Calculated properties

[LAK on r²SCAN geometries] amorphous InGaZnO4, H atom (neighbours Zn at 1.65 Å (which has 3 O), Ga at 1.73 Å (3 O); nearest O at 2.48 and 2.84 Å) at an O vacancy holding one H (charge 0; as H on metal; the missing O was bonded to 2 Ga and 1 Zn; nearest metals Ga at 1.7 Å, Ga at 1.8 Å, Zn at 2.0 Å, Zn at 3.8 Å and In at 3.8 Å) (remark: not checked against measurements; a learned potential made the glass; it may ionize in a larger cell; this form is never the stable one in HSE06): isotropic hyperfine constant A_iso of ¹H = 237 MHz, principal hyperfine parameter Aii of ¹H (smallest in magnitude) = 234 MHz, ¹H A-tensor principal value (middle by absolute value) = 236 MHz, principal value of A(¹H) with the largest magnitude = 242 MHz